{"formula": "NaGaS2", "sg": "I-42d", "xc": "vdW-DF3-opt2", "magnetic moment [μB per atom]": 0.00}
{"formula": "CsAu3S2", "sg": "P-3m1", "xc": "r2SCAN meta-GGA", "magnetic moment [μB per atom]": 0.00}